Calculated properties

When Co2MgO8V2 in Pm, no. 6 is calculated with r2SCAN+U, the mean atomic spin moment of cobalt including its induced spin density is 3 μB.
We ran r²SCAN on Ag2F7Ni2 in Fd-3m, no. 227 and found that its mean atomic spin moment of silver including its induced spin density is 1.42 μB and its mean atomic spin moment of nickel including its induced spin density is 3.07 μB.
When AuCaFeP in P4/nmm, no. 129 is calculated with r²SCAN, the mean atomic spin moment of iron including its induced spin density is 2.52 μB.
We ran r2SCAN+U+rVV10 on Cl7Mo3S in P3m1, no. 156 and found that its mean atomic spin moment of molybdenum including its induced spin density is 3 μB.
When O8Ti4V in P1, no. 1 is calculated with r2SCAN+U, the mean atomic spin moment of vanadium including its induced spin density is 3 μB.
We ran r²SCAN on BeCrS7Y3 in P63, no. 173 and found that its mean atomic spin moment of chromium including its induced spin density is 2.86 μB.
We ran r²SCAN on Mn4N12OP6 in I-43m, no. 217 and found that its mean atomic spin moment of manganese including its induced spin density is 5 μB.
When MnO4S in F-43m, no. 216 is calculated with r2SCAN+U, the mean atomic spin moment of manganese including its induced spin density is 5 μB.